Computed values

crystal & symmetry & system & functional & remark & result & observed \\
\hline
Cs₄NbInP₄ (cesium niobium indium phosphide) & P2₁2₁2, No. 18 & - & DFT-r2SCAN & - & bulk elastic modulus 16 GPa & - \\
Ca₄CrTiV₂O₁₂ & P1̄, No. 2 & - & r2SCAN+U & - & formation energy -3.03 eV per atom & - \\
Mg3Sb2 & P-3m1 & - & DFT-r2SCAN & - & formation energy -0.50 eV per atom & formation enthalpy = -300.1 kJ/mol \\
MgNbN2 & P63/mmc & - & DFT-r2SCAN & - & ρ_calc 5.81 g cm⁻³; cohesive energy per atom 5.68 eV per atom; density of states at the Fermi level 0.329 per eV per atom & - \\
Os₄GaSi₃ (osmium gallium silicide) & P4/mmm, No. 123 & (104) slab & DFT-PBEsol & - & surface energy σ 2.11 J/m^2 & - \\
FeCo₄Ni₂CuB₄ & Pm, No. 6 & - & DFT-r2SCAN & - & ρ_calc 8.13 g cm⁻³; decomposition energy (negative if stable) 117 meV atom⁻¹; cohesive energy per atom 5.26 eV per atom; density of states at the Fermi level 0.43 per eV per atom & - \\
Nb-Al compound NbAl₅ & P6₃22, No. 182 & - & linear response in r2SCAN & - & electron-phonon coupling parameter λ_el-ph 0.98 & - \\
Sm₂B₄O₉ & P1̄, No. 2 & - & DFT-r2SCAN & 4f moments left out & net spin moment 0.00 μ_B/atom & - \\
Sr₂AuSb (strontium gold antimonide) & Fm3̄m, No. 225 & temperature: 300, bands: hse06, carriers: electrons, doping: 19 & strained cells' levels (r2SCAN, without spin-orbit coupling) & - & CBM deformation potential E_def 3.0 eV & - \\
Pb₄Sn₂SbAsO₁₃ (101̄) surface & C2, No. 5 & - & DFT-r2SCAN & - & surface energy σ 0.90 J/m^2 & - \\
BiGa₂O₄ (bismuth gallium oxide) & I4₁/amd, No. 141 & (101) slab & DFT-r2SCAN & - & surface energy σ 0.82 J/m^2 & - \\
Ba₂CrNbO₆ (barium chromium niobium oxide) & Fm3̄m, No. 225 & - & a learned potential, quasi-harmonic to first order, on a structure that the potential relaxed and DFT didn't & - & MLIP-predicted CLTE at T = 300 K, averaged over the three axes 7.8 ×10⁻⁶ K⁻¹; mean linear thermal expansion coefficient from 300 to 1000 K predicted by a machine-learning potential 9.1 ×10⁻⁶ K⁻¹; mean Grüneisen constant at 300 K using a machine-learned force field 1.60; thermal pressure coefficient at 300 K from a machine-learning potential 4.07 MPa/K; lattice thermal expansion coefficient (1/a)(da/dT) at 300 K with an ML potential 7.8 ×10⁻⁶ K⁻¹; b-axis CTE at 300 K (ML potential) 7.8 ×10⁻⁶ K⁻¹ & - \\
Rb₂CdZn₄As₄ (rubidium cadmium zinc arsenide) & Cmcm, No. 63 & - & DFT-r2SCAN & - & net spin moment 0.00 μ_B/atom & - \\
MgRu2O8 & P1 & (010) surface & r2SCAN+rVV10 & perhaps lowered by a distortion & surface energy σ 0.25 J/m^2 & - \\
SrAc2MoO6 & P21/c & - & r2SCAN+U & - & shear elastic modulus 50 GPa; modulus of elasticity in tension 134 GPa & - \\
rock-salt SnTe & Fm-3m & - & r2SCAN+rVV10 & - & ρ_calc 6.46 g cm⁻³; decomposition energy (negative if stable) -39 meV atom⁻¹; cohesive energy per atom 3.27 eV per atom & density = 6383 kg/m³ (rock salt, 300 K), cohesive energy = 568 kJ/mol (heats of formation) \\